DFT results

Compound  Symmetry  Case  Theory  Ionisation energy [eV]  measured
(112̄0) wurtzite mercury telluride surface  P6₃mc  11.5 Å thick  r2SCAN+rVV10  5.15  HgTe (F-43m): ionisation energy 5.5 eV (photoelectric threshold)
CaH₂O₂  P3̄m1  sheet, number of layers: 1  optB86b-vdW  5.01  -
(110) germanium surface  Ia3̄  film thickness: 7.4 Å, termination: H  DFT-PBE  4.42  -
(112̄0) Si₂GeSn surface  R3m  film thickness: 8.2 Å, termination: H  DFT-PBE  4.64  -